First-principles data

A two-dimensional crystal of Sn2ZrS4Se2 (C2/m) (1L nanosheet) was studied in HSE06+D3, where its EA equals 5.4 eV.
Within HSE06, Co_Hg in zinc-blende mercury(II) selenide (F-43m) (doped with 3.7% cobalt) is found to have a total spin magnetic moment of the cell of 1 μ_B and a largest atomic spin magnetic moment of 2.503 μ_B.